Calculated properties

AuNi4Cu4In3 (P3m1), at 3 GPa / HISS / calculated electronic band gap: 0.00 eV